First-principles data

With r2SCAN, we obtain for cubic lead zirconium oxide(100) a γ$_{surf}$ of 0.67 J/m^2. With r2SCAN, we obtain for the (011) surface of Pb15RhS32 (P1) a γ$_{surf}$ of 0.32 J/m^2. With r2SCAN, we obtain for Ni$_{6}$V$_{2}$O$_{9}$(2$\bar{1}$$\bar{1}$2) (P$\bar{3}$1c) a γ$_{surf}$ of 1.28 J/m^2. Calculations on the (11-20) surface of Al4Si13C15PN3 (P3) with r2SCAN (remark: may be polar) yield a γ$_{surf}$ of 3.52 J/m^2. With r2SCAN, we obtain for Ti$_{2}$TaSiB$_{2}$(113) (Cmcm) a γ$_{surf}$ of 2.52 J/m^2. With r²SCAN+rVV10, we obtain for the (03-1) surface of Cs12Ag5BiCuV5Te24 (P1) a γ$_{surf}$ of 0.21 J/m^2. Calculations on titanium oxynitrate(110) (C2/c) with r²SCAN+U+rVV10 yield a γ$_{surf}$ of 0.13 J/m^2. With r²SCAN+rVV10, we obtain for Ca$_{2}$SnTe$_{3}$(01$\bar{1}$1) (P$\bar{3}$m1) a γ$_{surf}$ of 0.47 J/m^2.